β-indium(II) selenide (space group P6_3/mmc, No. 194) | PBEsol+D3 | volume per atom 29 Å³ per atom
Cd3Hg3S3TeSe2 (space group P31m) | Stillinger-Weber (force field) | volume per atom 27 Å³ per atom
TiSi2 (titanium disilicide), (001)-oriented film, around 7 Å in thickness | DFT (PBEsol) | average DOS within approximately ±0.2 eV of the Fermi level 0.457 states/eV per atom
HfNb3N4 (space group Imm2), (100) surface, 7.5 Å film | DFT (PBE) | surface energy 2.5 J/m²
VMn3O8 (space group R-3m, No. 166), freestanding sheet, layer count 2 | DFT (PBE) | net magnetization 0.8 μB/atom
monoclinic zirconium(IV) oxide (001) surface, film thickness 10.3 Å | DFT (r2SCAN) | E_vac − E_CBM 3.3 eV [experiment: ZrO2 (phase not stated): electron affinity = 2.4 eV]
IrCo4 (space group C2/m) | PET-OMat-S (machine-learned potential) | lowest q = 0 optical phonon frequency ν_opt (minus sign if imaginary) 126.0 cm^-1
GeSiO4 (110) surface (space group C222_1, No. 20), film thickness 15.0 Å | DFT (PBEsol) | valence band maximum below the vacuum level 8.3 eV
cubic caesium silver indium chloride, Si_In, 1-in-4 replacement | DFT (PBEsol) | theoretical largest Eg near the Fermi energy 0.504 eV | theoretical energy gap between occupied and unoccupied states 0.000 eV
Al2CS (space group R3m, No. 160) | HSE06@PBE | theoretical band gap 1.8 eV
CdI2-type iron diiodide, freestanding sheet, layer count 3 | rev-vdW-DF2 (remark: not the ground state) | net magnetization 1.3 μB/atom
Co3RhAl4 (space group Im-3m, No. 229), In_Al, 1-in-16 replacement | DFT (PBE) | unit cell dimension a 5.831 Å | ⟨d⟩ from the doped site to its 8 NNs 2.590 Å | change in cell volume per atom 2.020 %
wadsleyite (dimagnesium silicate), v_Mg^{0} (site 2 of 3), 28 atoms/cell | DFT (PBEsol) | mean outward relaxation of the nearest neighbours around the defect 0.104 Å | maximum change in position of a host atom 0.185 Å
Pt2GeSi (space group Pmc2_1, No. 26), Si_Ge^{0}, 32-site supercell, all Δμ = 0 relative to the elemental phases | DFT (PBEsol) | energy of formation -0.5 eV
TaNbN2 (space group P-6m2, No. 187), O_i^{0}, 36 atoms/cell | DFT (LDA) | average DOS within approximately ±0.4 eV of the Fermi level 0.084 states/eV per atom
HfSnSSe3 (space group P3m1, No. 156), v_Se^{0} (site 2 of 3), 24-site supercell, all Δμ = 0 relative to the elemental phases | PET-OMat-S+D3(BJ) (machine-learned potential) | energy of formation 1.5 eV
C14 TaMn2 (10-10) surface, film thickness 12.3 Å | DFT (PBEsol) (remark: doubtful) | work function φ 4.4 eV
LiAgAu2I8 (space group P-1), neutral I vacancy (next to 1 Au and 2 Li), 24-atom cell, from the pure elements | PBEsol+D3(BJ) (remark: doubtful: it includes the strain energy of another functional's geometry) | energy of formation 1.9 eV
Li2LuBiS4 (space group C2/m), (010) surface, 9.6 Å film | PET-MAD-S 1.6 (machine-learned potential) | surface energy 0.8 J/m²
calcite-type GaBO3 (space group R-3c) | LAK | theoretical largest Eg near the Fermi energy 4.798 eV | theoretical energy gap between occupied and unoccupied states 4.798 eV
Heusler TiRu2Al (space group Fm-3m), (110) surface, 8.5 Å film | PET-MAD-S 1.6 (machine-learned potential) | surface energy 2.7 J/m²
HfZr3S12, freestanding sheet | DFT (PBEsol) | enthalpy of formation -1.3 eV/atom
SnPtS4 (space group C2/m, No. 12), freestanding sheet, 1 ML | PBE+D3(BJ) | mean nearest-neighbour (NN) spacing 2.445 Å | vertical height h between the lowest and highest atoms 3.021 Å | unit cell dimension a 3.603 Å | b-axis length 12.40 Å
CdZn3S3Se (space group P3m1, No. 156), v_Zn^{0} (next to 4 S), +3% biaxial epitaxial strain on (0001) (ordered-phase indexing), 32-atom simulation cell, elemental phases as reference | DFT (PBEsol) | energy of formation 3.9 eV